Simulation summary

α-GaN, defect pair of interstitial hydrogen and a gallium vacancy defect, charge 0, spin 1, about Cs symmetry, nucleus: Ga with 4 N at 1.93 to 1.94 Å, 1.94 Å from the atom with the most spin, mean of 2 alike
functional: PBEsol on HSE06 geometries
e²qQ/h for ⁶⁹Ga: 7.28 MHz
∫(ρ↑ − ρ↓) dV over the atom's Voronoi cell: 0.002 electrons

monoclinic Ga₂O₃, defect pair of a gallium vacancy defect and germanium on the gallium site, charge -1, spin 1/2, on the Ga site with 4 O at a mean 1.84 Å and the Ga site with 4 O at a mean 1.84 Å, about Cs symmetry, nucleus: Ga with 4 O at 1.84 Å, 4.23 Å from the atom with the most spin
functional: PBEsol on HSE06 geometries
remark: this charge is never the stable one
e²qQ/h for ⁶⁹Ga: 17.5 MHz
∫(ρ↑ − ρ↓) dV over the atom's Voronoi cell: 0.003 electrons